## a single Mo adatom on Cu(100) under 1.5% of biaxial tension
transition-state theory on r2SCAN+rVV10 results
remark: not checked against measurements
hopping rate per path in the easiest direction at 25 °C: 52000 s⁻¹
hopping rate per path in the easiest direction at 100 °C: 1.8e+06 s⁻¹
hopping rate per path in the easiest direction at 250 °C: 1.1e+08 s⁻¹
hopping rate per path in the easiest direction at 400 °C: 1e+09 s⁻¹

## single ruthenium adatom on ruthenium (0001) with germanium on a quarter of the top-layer lattice sites
transition-state theory on RPBE with PBEsol's prefactor results
remark: not checked against measurements; the added element's arrangement is assumed
hopping rate per path in the easiest direction at 25 °C: 13000 s⁻¹
hopping rate per path in the easiest direction at 100 °C: 650000 s⁻¹
hopping rate per path in the easiest direction at 250 °C: 5.8e+07 s⁻¹
hopping rate per path in the easiest direction at 400 °C: 7e+08 s⁻¹